HSEsol run on GaIn2P2As(11-20) surface (P-3m1, no. 164), thickness t = 9.5 Å (remark: doubtful: it includes the strain energy of another functional's geometry) finished: surface formation energy = 0.48 J m-2
PET-OMAD-S (machine-learned potential) run on cubic HfCs2Br6(111) surface, thickness t = 18.7 Å finished: surface formation energy = 0.05 J m-2
PET-OMAD-S (machine-learned potential) run on Al3InP3Sb(11-20) surface (R3m, no. 160), thickness t = 6.1 Å finished: surface formation energy = 0.77 J m-2
r2SCAN+SOC run on PtRh2V(100) surface (Ama2, no. 40), thickness t = 4.3 Å (remark: doubtful: it includes the strain energy of another functional's geometry) finished: surface formation energy = 2.20 J m-2
LDA run on AgPdSc2(110) surface (P4/mmm, no. 123), thickness t = 7.0 Å (remark: doubtful: it includes the strain energy of another functional's geometry) finished: surface formation energy = 1.35 J m-2
HSEsol+SOC run on Cd2Pb2S3Te(010) surface (Cm, no. 8), thickness t = 10.2 Å (remark: doubtful: it includes the strain energy of another functional's geometry) finished: surface formation energy = 0.31 J m-2
WC run on AuSnSbTe3 (P21/m), (010) surface, 8.6 Å film (remark: doubtful: it includes the strain energy of another functional's geometry) finished: surface formation energy = 0.29 J m-2
PET-MAD-S 1.6 (machine-learned potential) run on AcNaPo2(11-20) surface (R-3m, no. 166), thickness t = 7.2 Å finished: surface formation energy = 0.65 J m-2
MEAM (force field) run on AlCo2(100) surface (Cmmm, no. 65), thickness t = 8.0 Å finished: surface formation energy = 2.10 J m-2
LDA run on SnNi2Sb(11-20) surface (P-6m2, no. 187), thickness t = 9.8 Å (remark: doubtful: it includes the strain energy of another functional's geometry) finished: surface formation energy = 1.43 J m-2
GGA-PBEsol run on In2Ag3Ca2(001) surface (C2/m, no. 12), thickness t = 13.1 Å finished: surface formation energy = 0.97 J m-2
PET-OMat-S+D3(BJ) (machine-learned potential) run on MgCdHg2Te4 (R3m), (11-20) surface, 6.9 Å film finished: surface formation energy = 0.36 J m-2
PET-OMAD-S (machine-learned potential) run on Y2Te3(001) surface (Fddd, no. 70), thickness t = 19.3 Å finished: surface formation energy = 0.42 J m-2
HISS run on RbFr4Br5(100) surface (Immm, no. 71), thickness t = 10.2 Å (remark: doubtful: it includes the strain energy of another functional's geometry) finished: surface formation energy = 0.17 J m-2
r2SCAN+rVV10 run on CoRhP(100) surface (P4/nmm, no. 129), thickness t = 3.5 Å finished: surface formation energy = 2.21 J m-2
GGA-PBEsol run on MnNaCs2H6(11-20) surface (P-3m1, no. 164), thickness t = 12.4 Å finished: surface formation energy = 0.22 J m-2
LDA run on PtHfSr(100) surface (P4/nmm, no. 129), thickness t = 4.7 Å (remark: doubtful: it includes the strain energy of another functional's geometry) finished: surface formation energy = 1.30 J m-2
LDA run on Y5LaSb6(010) surface (C2/m, no. 12), thickness t = 13.1 Å (remark: doubtful: it includes the strain energy of another functional's geometry) finished: surface formation energy = 1.27 J m-2
MACE-MPA-0 (machine-learned potential) run on Cu4Ag5(101) surface (I4/mmm, no. 139), thickness t = 11.3 Å finished: surface formation energy = 1.00 J m-2
r2SCAN+D3(BJ) run on Sr2RhZn (R3m), (11-20) surface, 4.3 Å film finished: surface formation energy = 0.71 J m-2
HSE run on Au3Pd8(001) surface (C2/m, no. 12), thickness t = 9.7 Å (remark: doubtful: it includes the strain energy of another functional's geometry) finished: surface formation energy = 1.45 J m-2
HSE12s run on ZrHfCSb(11-20) surface (P-3m1, no. 164), thickness t = 8.5 Å (remark: doubtful: it includes the strain energy of another functional's geometry) finished: surface formation energy = 1.80 J m-2
GGA-PBEsol run on Sc5SiTe4(100) surface (I4/m, no. 87), thickness t = 18.2 Å finished: surface formation energy = 0.88 J m-2
HSE12s run on orthorhombic ZnSnN2 (Pna21), (010) surface, 10.1 Å film (remark: doubtful: it includes the strain energy of another functional's geometry) finished: surface formation energy = 1.68 J m-2
r²SCAN run on ordered Rb0.5K0.5Au(010) surface (Amm2, no. 38), thickness t = 4.7 Å finished: surface formation energy = 0.30 J m-2
EAM (force field) run on CuPt5W4(110) surface (P4/mmm, no. 123), thickness t = 7.7 Å finished: surface formation energy = 2.33 J m-2
LDA run on Pd3Ca2Sb(10-10) surface (P63/mmc, no. 194), thickness t = 9.7 Å (remark: doubtful: it includes the strain energy of another functional's geometry) finished: surface formation energy = 1.31 J m-2
GGA-PBEsol run on RbO8 (C2/m), (100) surface, 7.0 Å film finished: surface formation energy = 0.05 J m-2
LDA run on ZrTiO4 (P-421m), (100) surface, 7.1 Å film (remark: doubtful: it includes the strain energy of another functional's geometry) finished: surface formation energy = 1.28 J m-2
HSE run on tetragonal KBH4(100) surface, thickness t = 11.6 Å finished: surface formation energy = 0.22 J m-2
r²SCAN run on Cu2Au8Mn(110) surface (C2/m, no. 12), thickness t = 7.7 Å finished: surface formation energy = 1.24 J m-2
PET-OMat-S (machine-learned potential) run on CuNiSrSi(11-20) surface (P-6m2, no. 187), thickness t = 6.1 Å finished: surface formation energy = 1.03 J m-2